Computed values

At the HSE06 ΔSCF on r2SCAN+rVV10 geometries level, an S atom (in C12H15HfS; bonded to H and Hf; accepting 2 H bonds from O) of the adsorbed product of the step O-Hf(MeCp)2(OMe)* + H2S → O-Hf(MeCp)2(SH)* + MeOH (earlier: Hf(MeCp)2Me(OMe) binds at O-H and loses Me as CH4) on silanol-terminated SiO<sub>2</sub> (α-cristobalite, (101) face) with 4.9 single ≡Si–OH sites per nm² (coverage 0.61 per nm²) (remark: its lab check passed, but had no case like this; the product may have lower forms) shows a BE(S 2p3/2) relative to E<sub>vac</sub> of the surface prior to adsorption (single-line experimental calibration) of 167.88 eV.